Calculated properties

K₂ZnSi₂O₆ in C222₁, substitutional phosphorus on the oxygen site (PO) (site 4 of 4), sublattice concentration 1/24
functional: MACE-MPA-0 (machine-learned potential)
ΔE_sub: 5.36 eV